crystal & space group & system & theory & remark & result \\
\hline
film of HoRh (100) on boron arsenide (100), fit 2 & - & - & r2SCAN+rVV10 & this method failed a lab check: work of separation & work of interfacial separation 3.74 J m⁻² \\
film of strontium manganite (100) on manganese sulfide (100) & - & - & r2SCAN+rVV10 & - & work of interfacial separation 2.22 J m⁻²; shortest nearest-neighbour distance across the interface 2.18 Å; interface dipole Δ 1.13 eV \\
I4/mmm TiAl3(001) on Fm-3m CdO(100) & - & - & r2SCAN+rVV10 & this method failed a lab check: work of separation & work of interfacial separation 2.76 J m⁻² \\
trigonal SrCu2SiS4 & P3_121, no. 152 & - & DD-r2SCANH with spin-orbit coupling & - & DD-r2SCANH minimum direct gap minus fundamental gap 0.00 eV \\
film of sodium chloride (110) on indium monosulfide (101), fit 4 & - & - & r2SCAN+rVV10 & - & work of interfacial separation 0.352 J m⁻²; shortest nearest-neighbour distance across the interface 2.70 Å; interface dipole Δ -0.557 eV \\
tetragonal YOs4Si2 & P4_2/mnm, no. 136 & - & r2SCAN meta-GGA & - & heat of formation -0.52 eV/atom \\
In2AsP (110) with a cobalt disilicide overlayer & - & - & r2SCAN with HSE06 band edges & this method failed a lab check: a barrier's change between two contacts on one III–V crystal; this method failed a lab check: a barrier's change between two nitrides or other such compounds on Si or Ge & electron Schottky barrier -0.180 eV; hole Schottky barrier 0.931 eV \\
tetragonal Ta4NiP & I422, no. 97 & partner: Cu(111) & r2SCAN meta-GGA & - & r2SCAN work of adhesion to Cu(111) 4.15 J m⁻²; ratio of work of adhesion to work of cohesion for the interface with Cu(111) (DFT-r2SCAN) 1.32 \\
Ca3Y on amorphous HfO2 & - & - & r2SCAN meta-GGA & a learned potential made the glass & vacuum work function of the separated metal slab 2.89 eV \\
film of aluminum (111) on copper aluminum disulfide (101) & - & - & r2SCAN+rVV10 & - & shortest nearest-neighbour distance across the interface 2.38 Å; interface dipole Δ -0.509 eV \\
I in the Al matrix (T = 900 K) & - & - & r2SCAN meta-GGA & - & GB segregation free energy -1.78 eV; strongest segregation energy -2.25 eV; volume misfit of the solute atom 18.7 Å3 \\
tetragonal Cd2SnGeN4 & I-4, no. 82 & - & derived from HSE06 and from an estimate of the branch point (r2SCAN) & - & EBP − E_CBM (shifted) 0.59 eV \\
CuInTiTe3 & P21/m & (001) surface & r2SCAN meta-GGA & - & specific surface energy 0.22 J m⁻² \\
film of cadmium fluoride (111) on aluminum phosphide (111)A, fit 2 & - & - & r2SCAN+rVV10 & - & work of interfacial separation 2.33 J m⁻²; shortest nearest-neighbour distance across the interface 1.78 Å; interface dipole Δ -1.47 eV \\
bismuth diselenide (10-1)/Sr2PdO3 (001) heterointerface & - & - & r2SCAN+rVV10 with HSE06 band edges & - & valence band offset ΔEv (positive if lower in Sr2PdO3) 0.300 eV; conduction band offset ΔEc (positive if lower in Sr2PdO3) -0.785 eV \\
Fm-3m AgBr(100) on Fm-3m RbI(100) & - & - & r2SCAN+rVV10 with HSE06 band edges & - & valence band offset ΔEv (positive if lower in RbI) 0.908 eV; conduction band offset ΔEc (positive if lower in RbI) -1.75 eV \\